Computed values

Calculations on Ba2ZnN2 [I4/mmm] (-2% biaxial strain in the (100) plane) with PBEsol+D3 (remark: doubtful: the gap is so narrow that the bands may be inverted) yield an average electron effective mass of 0.66 m0.